1. TaNiGe (space group Pnma), neutral Ge vacancy, Ge-rich: r²SCAN (remark: ends as Ni on Ge's site, 4.4 Å from a vacancy of Ni) formation energy 2.10 eV
2. pyrochlore Ru$_2$Gd$_2$O$_7$, neutral Ru monovacancy, Ru-rich: r²SCAN (remark: ends as Gd on Ru's site beside a vacancy of Gd) formation energy 3.59 eV
3. Ru$_2$LaGe$_2$ (space group I4/mmm), neutral Ge monovacancy, Ge-rich: r²SCAN formation energy 4.19 eV
4. Ag$_6$SiO$_8$S (space group I4$_1$/amd), neutral Si monovacancy, Si-rich: r²SCAN (remark: ends as Ag on Si's site, 4.2 Å from a vacancy of Ag) formation energy 11.45 eV
5. CoMn$_2$Ge (space group Imm2), neutral Co monovacancy, Co-rich: r²SCAN formation energy 0.61 eV
6. Mn2GeS4 (space group Pnma), neutral Ge vacancy, Ge-rich: r²SCAN (remark: ends as Mn on Ge's site beside a vacancy of Mn) formation energy 2.84 eV
7. In$_4$GeS$_4$ (space group Pa$\bar{3}$), neutral In monovacancy, under indium-rich conditions, 24d position at fractional coordinates 0.04, 0.56, 0.73: r²SCAN (remark: ends as Ge on In's site beside a vacancy of Ge) formation energy 3.12 eV
8. GaZn$_2$CuS$_4$ (space group I$\bar{4}$2m), neutral Zn monovacancy, Zn-rich: r²SCAN (remark: ends as Cu on Zn's site beside a vacancy of Cu) formation energy 2.44 eV